rev-vdW-DF2 predicts that adsorbed CHCCH on Rh(100) has a shortest C–Rh bond length between adsorbate and surface of 2.05 Å, a maximum C–H bond distance in the adsorbate of 1.10 Å and a length of the longest C-C bond within the adsorbed species of 1.39 Å.